| Crystal | Symmetry | Method | Electron drift mobility in the photodiode [cm² V⁻¹ s⁻¹] | μh (photodiode) [cm² V⁻¹ s⁻¹] |
|---|---|---|---|---|
| LaTeI | Pmmn, #59 | AMSET (on r2SCAN's bands) | 2.1 | 16.2 |
| Ca₃Ga₃N₅ | P-1, #2 | AMSET (on r2SCAN's bands) | 151.4 | 12.2 |
| Bi4Se3S3 | Pmc21 | AMSET (on HSE06's bands) | 23.8 | 13.1 |
| HgAu₃I₃ | C2/m, #12 | AMSET (on r2SCAN's bands) | 19.2 | 15.1 |